Formula & Space group & System & Functional & Remark & Result \\
\hline
Mg$_2$La$_3$Ag & P4/mmm & - & DFT (r2SCAN) & - & phonon-limited in-plane resistivity ρ$_{ab}$ at 300 K 65.90 μΩ cm; phonon-limited resistivity along the c axis at 300 K 94.03 μΩ cm; λ 0.673; electron mean free path (EMFP) at 300 K 3.615 nm \\
RbNaBe$_2$P$_2$ & P4mm & - & r2SCAN+D4 & - & lowest optical phonon frequency at Γ (imaginary shown as negative) 95.74 cm⁻¹ \\
MoGaOCl$_4$ & C2 & - & LC-ωPBE & - & net magnetic moment μ 0.14 μ_B/atom \\
AuCrO$_2$ & R-3m & - & hybrid DFT (HSE06) & not the ground state & net magnetic moment μ 0.75 μ_B/atom \\
BaAg$_2$TiF$_8$ & P2/m & +0.75% (100) biaxial strain & B3PW91 & - & calculated E$_g$^dir 4.029 eV \\
CuInSnTe$_3$Se & P1 & - & PBE0-1/3 & - & calculated E$_g$^dir 2.436 eV \\
ordered Hf$_{0.5}$Ti$_{0.5}$O$_2$ & C2/m & - & DFT-PBEsol & - & lowest optical phonon frequency at Γ (imaginary shown as negative) 35.37 cm⁻¹ \\
Cd$_3$SnSeTe$_3$ & P4/mmm & - & DFT (r2SCAN) & - & calculated band gap 0.00 eV \\
Rb$_2$Mg$_2$AsBi & P4mm & - & DFT-PBEsol & - & elastic constant C$_{13}$ 12.42 GPa; elastic constant C$_{33}$ 30.62 GPa; elastic constant C$_{44}$ 10.41 GPa; ν$_{VRH}$ 0.228; isotropic aggregate V$_P$ 3.071 km/s; polycrystalline shear wave velocity 1.823 km/s \\
SrCa$_3$Ni$_4$C$_4$ & I-42m & - & DFT (r2SCAN) & - & enthalpy of formation -0.04 eV atom⁻¹ \\
CaZr$_2$Ir$_2$ & I4/mmm & - & DFT (LDA) & - & atomic volume 21.3 Å3/atom \\
ordered Ga$_{0.75}$Al$_{0.25}$N & Cm & - & DFT-PBEsol & - & atomic volume 11.8 Å3/atom \\